First-principles data

optB88-vdW gives a freestanding sheet of Ge2O3 a calculated largest eigenvalue gap in the neighborhood of the Fermi level of 3.538 eV and a calculated gap between the highest occupied and lowest unoccupied levels of 3.538 eV. r2SCAN+rVV10 gives In4AlAs5(100) surface (I-4, no. 82) (9.5 Å slab) a valence band maximum below the vacuum level of 4.8 eV.